First-principles data

HSE06 on r²SCAN geometries gives a Zn atom (bonded to 4 O; 3.19 Å from the defect) at an O vacancy holding one H (charge -1; as H on metal; the missing O was bonded to 2 In and 2 Zn; nearest metals Zn at 1.8 Å, In at 2.3 Å, In at 2.4 Å, Zn at 2.7 Å and Zn at 3.6 Å) in amorphous In-Zn-O with In:Zn = 1:5 (remark: such values missed their lab check; a learned potential made the glass; it may ionize in a larger cell; metals trap two of the electrons, and in HSE06 such forms are almost never as stable as charge +1) a ⁶⁷Zn quadrupole coupling constant (C_Q) of -18.8 MHz.

r²SCAN with semicore states predicts that a Zn atom (bonded to 5 O at 1.94 to 2.19 Å) in amorphous Ga-Zn oxide (Ga:Zn = 1:2) (defect-free, quenched sample 3) (remark: such values missed their lab check; a learned potential made the glass) has a ⁶⁷Zn quadrupole coupling constant (C_Q) of 26.2 MHz.

HSE06 on r²SCAN geometries predicts that a Zn atom (bonded to 4 O; 2.90 Å from the defect) at an O vacancy (charge 0; the missing O was bonded to 1 In and 2 Ga; nearest metals Ga at 1.5 Å, Ga at 1.6 Å, In at 2.3 Å, Zn at 2.9 Å and Zn at 2.9 Å) in a-In–Ga–Zn–O with cation ratio In:Ga:Zn = 1:2:1 (remark: such values missed their lab check; a learned potential made the glass) has a ⁶⁷Zn quadrupole coupling constant (C_Q) of 14.4 MHz.

LAK on r²SCAN geometries gives a Zn atom (bonded to 4 O; to 3 O without the defect; 2.48 Å from the defect) at interstitial H (charge -1; as a hydroxyl; nearest metals Zn at 2.4 Å, Zn at 2.5 Å, Zn at 2.5 Å, Ga at 2.5 Å and Zn at 2.9 Å) in a-In–Ga–Zn–O with cation ratio In:Ga:Zn = 1:1:2 (remark: such values missed their lab check; a learned potential made the glass; it may ionize in a larger cell; metals trap two of the electrons, and in HSE06 such forms are almost never as stable as charge +1) a ⁶⁷Zn quadrupole coupling constant (C_Q) of 24.4 MHz.